K4ZnSb2 [R-3m] was studied in PBEsol, where its elastic constant C33 equals 34.58 GPa, its elastic constant C44 equals 2.65 GPa, its Poisson's ratio (Hill average) equals 0.313, its longitudinal speed of sound in a polycrystal equals 2.833 km/s, its transverse speed of sound in a polycrystal equals 1.479 km/s and its elastic Debye temperature equals 142.2 K.

trigonal WNb4C2N3 [P3m1, #156] was studied in HSE06, where its elastic constant C33 equals 800.0 GPa, its elastic constant C44 equals 176.0 GPa and its Poisson's ratio (Hill average) equals 0.240.

hexagonal Co3RuLa2 [P63/mmc, #194] was studied in PBEsol, where its elastic constant C33 equals 206.8 GPa, its elastic constant C44 equals 25.86 GPa, its Poisson's ratio (Hill average) equals 0.382, its longitudinal speed of sound in a polycrystal equals 4.270 km/s, its transverse speed of sound in a polycrystal equals 1.865 km/s and its elastic Debye temperature equals 248.8 K.

Within r2SCAN, tetragonal SrBaGe2N4 [I-4, #82] is found to have an elastic constant C33 of 121.4 GPa, an elastic constant C44 of 64.91 GPa, a Poisson's ratio (Hill average) of 0.302, a longitudinal speed of sound in a polycrystal of 5.709 km/s, a transverse speed of sound in a polycrystal of 3.041 km/s and an elastic Debye temperature of 408.9 K.

Within PBEsol, MgLaNi2Ga2 [P-3m1] is found to have an elastic constant C33 of 137.8 GPa, an elastic constant C44 of 36.00 GPa, a Poisson's ratio (Hill average) of 0.310, a longitudinal speed of sound in a polycrystal of 4.676 km/s, a transverse speed of sound in a polycrystal of 2.454 km/s and an elastic Debye temperature of 314.3 K.

Within PBEsol, trigonal ordered InP0.75As0.25 [P3m1, #156] is found to have an elastic constant C33 of 124.5 GPa, an elastic constant C44 of 24.83 GPa, a Poisson's ratio (Hill average) of 0.295, a Vickers hardness (empirical estimate) of 4.559 GPa, a longitudinal speed of sound in a polycrystal of 4.561 km/s and a transverse speed of sound in a polycrystal of 2.458 km/s.

trigonal Rh9La3B2Ge [P-3m1, #164] was studied in PBEsol, where its elastic constant C33 equals 183.1 GPa, its elastic constant C44 equals 75.76 GPa and its Poisson's ratio (Hill average) equals 0.404.

Within PBEsol, rhombohedral ZrSc8N6 [R-3, #148] is found to have an elastic constant C33 of 232.3 GPa, an elastic constant C44 of 45.66 GPa and a Poisson's ratio (Hill average) of 0.252.

hexagonal In2Pd4ZrHf [P-6m2, #187] was studied in PBEsol, where its elastic constant C33 equals 243.7 GPa, its elastic constant C44 equals 27.62 GPa, its Poisson's ratio (Hill average) equals 0.370, its longitudinal speed of sound in a polycrystal equals 4.484 km/s, its transverse speed of sound in a polycrystal equals 2.039 km/s and its elastic Debye temperature equals 260.8 K.

Within r2SCAN, tetragonal GaIr6Mo [P4/mmm, #123] is found to have an elastic constant C33 of 527.8 GPa, an elastic constant C44 of 234.6 GPa, a Poisson's ratio (Hill average) of 0.273, a longitudinal speed of sound in a polycrystal of 5.413 km/s, a transverse speed of sound in a polycrystal of 3.024 km/s and an elastic Debye temperature of 413.0 K.

CaMg4La5 [P4/mmm] was studied in PBEsol, where its elastic constant C33 equals 37.86 GPa, its elastic constant C44 equals 33.71 GPa, its Poisson's ratio (Hill average) equals 0.252, its longitudinal speed of sound in a polycrystal equals 3.620 km/s, its transverse speed of sound in a polycrystal equals 2.086 km/s and its elastic Debye temperature equals 218.5 K.

tetragonal BSi2P [I-42d, #122] was studied in PBEsol, where its elastic constant C33 equals 219.5 GPa, its elastic constant C44 equals 115.4 GPa, its Poisson's ratio (Hill average) equals 0.191, its Vickers hardness (empirical estimate) equals 14.52 GPa, its longitudinal speed of sound in a polycrystal equals 9.669 km/s and its transverse speed of sound in a polycrystal equals 5.975 km/s.